DFT results

When the gas-phase dissociative ionization e⁻ + Ni(vtms)(CO)2 → Ni(CO)2 + SiMe3(vinyl)⁺ + 2 e⁻ (vtms: vinyltrimethylsilane) is calculated with r²SCAN-D4//ωB97X-D3(BJ) (remark: not checked against measurements), the thermochemical threshold energy at 0 K is 10.54 eV.
When a freestanding HfO2 membrane with (010) faces and 6 cation layers, derived from the monoclinic P21/c polymorph (with 2 NH3 taken up on each face per 26 Å² cell) is calculated with HSE06 on r²SCAN+rVV10 geometries (remark: this method missed its lab check; sensitive to the arrangement of H; the k-mesh can miss a band edge), the ionisation energy (from the bulk band edge, mean of both faces) is 5.38 eV.
We ran a mean-field microkinetic model on rev-vdW-DF2 (worse than guessing on published processes) on thermal ALD of RhSi on Si-terminated MnP-type RhSi(011) (axes b < a < c) from [RhCl(CO)2]2, then SiH4, then H2 (doses: 10 Pa for 2 s then 100 Pa for 10 s then 100 Pa for 10 s, with 5 s purges) (remark: this model missed its lab check; growth from the precursor alone may be false; the model has no sink for the precursor's carbon, so any that stays limits growth; some by-products' volatility is assumed; saturation is unsure, as dense layers rebuild the surface; unlimited, CVD-like growth from an endless supply of gas; the amount may depend on the film's assumed reach) and found that its net Rh growth per cycle (400 °C) is 46 atoms/nm² and its net Si growth per cycle (400 °C) is 62 atoms/nm².
When the (010) surface of NiSi [Pnma] (axes: 5.2 × 3.4 × 5.6 Å) is calculated with RPBE//rev-vdW-DF2 (remark: not checked against measurements), the work function is 4.67 eV. Experiment gives NiSi (Pnma) a work function of 4.82 eV.
When the reaction O-H* + SiCl4 → O-SiCl3* + HCl on amorphous Si2N2O with surface coverages of 1.7 nm⁻² for NH2, 3.4 nm⁻² for OH and 3.4 nm⁻² for NH (1.18 nm² cell) is calculated with HSE06-D3(BJ)//r²SCAN+rVV10 (remark: not checked against measurements; its edge-sharing tetrahedra may be unusually reactive; one patch of a glass that a learned potential made; the slab has a lower form), the reaction energy (from the separated reactants to the adsorbed products) is -0.73 eV, the reaction energy (from the separated reactants to the separated products) is -0.73 eV and the desorption energy of the gaseous product is 0.01 eV.
When dissociation of adsorbed AlH(N(CH3)2) into adsorbed AlH and adsorbed N(CH3)2 on Al/Rh-terminated RhAl(110) is calculated with r²SCAN+rVV10//rev-vdW-DF2 (remark: this method puts whole depositions too far uphill), the reaction energy (each species adsorbed separately) is 0.83 eV.
When the decomposition HCHO* → HCO* + H* over Al-terminated γ-TiAl(110) is calculated with r²SCAN+rVV10//rev-vdW-DF2 (remark: not checked against measurements; the slab's lower magnetic state isn't used), the reaction energy (each species adsorbed separately) is -0.01 eV.
We ran ωB97M-V/SMD//B3LYP-D4 on the aqueous reaction Br2 + In(OH)2(PH2)(H2O) → PH2Br + InBr(OH)2(H2O) (undissociated molecules at 1 mol/L in pure water, no explicit solvent) (remark: checked against only a few measurements) and found that its Gibbs energy of reaction at 25 °C is -196.0 kJ/mol and its electronic energy of reaction is -196.2 kJ/mol.
When polar Pca2₁ Hf0.5Zr0.5O2 containing Y on 6.25% of cation sites together with compensating O-site vacancies on 1.56% of O sites ((001) film at +1% biaxial strain, one quasi-random Hf15Zr15Y2O63 cell, single domain, axis 1 the long one and 3 along the polarization as counted from fluorite) is calculated with DFT-LDA (remark: not checked against measurements), the elastic constant C11 is 359 GPa, the elastic constant C22 is 381 GPa, the elastic constant C33 is 362 GPa, the elastic constant C23 is 125 GPa, the elastic constant C13 is 118 GPa and the elastic constant C12 is 140 GPa.
When Pd impurity in Si2Ti [Fddd, no. 70] (rich limits set by the pure elements or spontaneous vacancies, ignoring other compounds) is calculated with optB86b-vdW on r²SCAN geometries (remark: the same calculation in r2SCAN missed its lab check; this route is in doubt), the equilibrium activation energy of diffusion by Si vacancies, from its most stable site (Ti-rich) is 2.06 eV and the equilibrium activation energy of diffusion by Si vacancies, from its most stable site (Si-rich) is 4.08 eV.
We ran r²SCAN+rVV10 on polar orthorhombic (Pca21) Hf0.5Zr0.5O2 with Mg on 6.25% of the cation sites and compensating vacancies on 3.12% of the O sites (stress-free, one quasi-random Hf15Zr15Mg2O62 cell) (remark: not checked against measurements) and found that its computed band gap (counting any defect levels) is 4.24 eV.
When an ordered monolayer of the thiol C8H18S (R-SH → RS* + ½ H2, R = octyl) on unmodified molybdenum (110) (4.09 molecules per nm², 2 per cell) is calculated with rev-vdW-DF2 (remark: this kind of calculation missed its lab check), the monolayer thickness (from the uncoated surface's top atom to the molecules', not counting H) is 9.5 Å.
When the gas-phase dissociative electron attachment e⁻ + AsHMe → AsMe⁻ + H is calculated with CCSD(T)//ωB97X-D3(BJ) (remark: not checked against measurements), the thermochemical threshold energy at 0 K is 2.14 eV.
We ran transition-state theory on HSE06-D3(BJ)//r²SCAN+rVV10 with a CCSD(T) cluster correction on the etch step (*Si)(*SiH)2SiF + HF(g) → (*SiH)2SiF2 + *SiH (HF breaking the Si-Si back bond) on slab of Si(110) whose top-layer atoms are each capped with one H (1.25 nm² cell) (remark: r2SCAN+rVV10 missed its lab check on barriers) and found that its log10 of the rate of crossing the barrier in s⁻¹ (from the gas at 1 Torr, per free site, 25 °C) is -26.7, its log10 of the rate of crossing the barrier in s⁻¹ (from the gas at 1 Torr, per free site, 250 °C) is -13.9, its log10 of the rate of crossing the barrier in s⁻¹ (from the gas at 1 Torr, per free site, 600 °C) is -6.9, its log10 of the rate constant of crossing the barrier in s⁻¹ (from the adsorbed state, 25 °C) is -21.3 and its log10 of the rate constant of crossing the barrier in s⁻¹ (from the adsorbed state, 250 °C) is -7.0.
When CH2 adsorbed on bare Cu(111) (coverage 1.14 per nm², intact) is calculated with r²SCAN+rVV10, the net Bader charge on the adsorbate is -0.53 e, the work function change on adsorption is -0.21 eV and the magnitude of the adsorbate's Hirshfeld spin moment is 0.00 μB.
When a free-standing ZrO2 slab (parent phase: non-polar orthorhombic Pbcn, orientation: (100), cation layers: 6) (indexed on a 5.0 × 5.6 × 5.2 Å cell, in-plane lattice relaxed, with areas as cut, bare) is calculated with PBEsol on r²SCAN+rVV10 geometries (remark: not checked against measurements; the Pbcn crystal isn't quite a minimum; the film left that phase as it relaxed, and what it became depends on the search), the excess energy per surface area (mean of both faces, relative to the crystal) is 1.314 J/m², the energy relative to the bulk monoclinic (P21/c) phase is 557.5 meV per cation and the magnitude of the difference between its faces' vacuum levels is 0.27 eV.
We ran r²SCAN on r²SCAN+rVV10 geometries on a surface O atom (bonded to Al, and to Mo of the adsorbate; 0.6 Å above the adsorbate-free surface's top heavy atom) beside the adsorbed product of the step O-H* + MoCl5 → O-MoCl4* + HCl on hydroxylated α-Al2O3(0001) termination with 15.3 μ-OH/nm² (coverage 0.73 per nm²) (remark: the product may have lower forms) and found that its Bader charge of O (ground state) is -0.96 e and its Bader charge of O (with the core hole, counting its charge) is -0.64 e.
We ran ωB97M(2)//PBE0-D3(BJ) on the gas-phase reaction cyclo[C(CH3)CH2CH2CHCHCH] → cyclo[C(CH2)CH2CHCHCHCH] + H2 (remark: not checked against measurements) and found that its reaction enthalpy at 298 K is 122.2 kJ/mol.
We ran harmonic transition-state theory on r²SCAN+rVV10//rev-vdW-DF2 on the reaction SiC* → C* + Si* on Al/Ir-terminated IrAl(110) (remark: the same calculation in rev-vdW-DF2 missed its lab check on barriers) and found that its log10 of the forward rate constant in s⁻¹ (200 °C) is 7.9, its log10 of the forward rate constant in s⁻¹ (300 °C) is 8.8, its log10 of the forward rate constant in s⁻¹ (400 °C) is 9.4 and its log10 of the backward rate constant in s⁻¹ (300 °C, per site at unit coverages) is 5.5.
When α-PbO2-type TiO2 with 4 Al for Ti and 2 O vacancies in 12 formula units (lowest arrangement found, stress-free) is calculated with DFT (PBEsol) (remark: the same calculation in r2SCAN+rVV10 missed its lab check; the α-PbO2-type cell is probably only metastable; these methods wrongly put other TiO2 phases below rutile; the α-PbO2-type cell's phonons weren't tested), the energy relative to the rutile phase is -20.6 meV per formula unit.
When Se-site Br in cristobalite-like GeSe2 [I-42d, no. 122] is calculated with r²SCAN+rVV10, the Bader charge of the Br atom (defect charge +1) is -0.39 e and the Bader charge of the Br atom (defect charge -1) is -0.44 e.
We ran r²SCAN with HSE06 band edges on Si-site Gd in beta-N4Si3 [P63/m, no. 176] (remark: the host's gap may be too narrow; this method missed its lab check; 4f levels left out) and found that its transition level above valence band (0/-1) is 1.41 eV and its transition level below conduction band (0/-1) is 4.36 eV.
When a free-standing (110) slab, 1.75 nm thick, of Rh [Fm-3m, no. 225] (13 atomic layers) is calculated with PBEsol + non-self-consistent spin-orbit coupling on rescaled r²SCAN geometries (remark: functionals differ widely on its moments), the density of states at the Fermi level is 1.37 states/(eV atom).
We ran hybrid DFT (HSE06) on Si-site Au in low quartz (O2Si) (charge -2, spin 1/2, about C1 symmetry, nucleus: O with 1 Si at 1.57 Å and 1 Au at 1.97 Å, 1.97 Å from the atom with the most spin, the higher in isotropic coupling's size of 2 such) and found that its principal ¹⁷O hyperfine value (smallest in size) is -5.75 MHz, its principal ¹⁷O hyperfine value (middle in size) is -6.31 MHz, its principal ¹⁷O hyperfine value (largest in size) is -33.4 MHz and its core-polarization part of the isotropic ¹⁷O hyperfine coupling is 6.42 MHz.